Computed values

When Pb on Sc's site in cubic Sc2O3 (Ia-3) (on the 8a site with 6 O neighbours at a mean 2.12 Å) is calculated with r²SCAN, the shortest Pb–O separation, defect charge +1 is 2.15 Å and the off-center displacement of Pb (charge state +1) is 0.00 Å.